Computed values

Crystal	System	Method	Remark	Rice-Wang change in the work of separation per solute atom (negative if embrittling) (solute on the TaN fracture surface) [eV]
arsenic substituted for silicon at the coincidence interface between silicon-terminated CoSi₂(111) and tantalum-terminated WC-structured TaN(0001)	one solute atom per 0.86 nm², matched at 7:12 surface cells, rotated by 10.9°, TaN strained by -2.2% and -2.2%	RPBE	the same calculation in r2SCAN missed its lab check; an idealized interface, with no sites tried inside the TaN; the conductor would break within itself first	-1.48